{"formula": "Al2MoTi3", "sg": "P4/mmm, No. 123", "xc": "DFT-PBEsol", "bulk resistivity × MFP, basal plane [10⁻¹⁶ Ω m²]": 17.69, "Poisson's ratio (Hill)": 0.319, "vL (polycrystal) [km s⁻¹]": 6.346, "aggregate shear-wave velocity VS [km s⁻¹]": 3.269, "θD from elastic constants [K]": 434.8}
{"formula": "HfHgSe2", "sg": "R-3m", "xc": "DFT-PBEsol", "calculated bandgap [eV]": 0.18}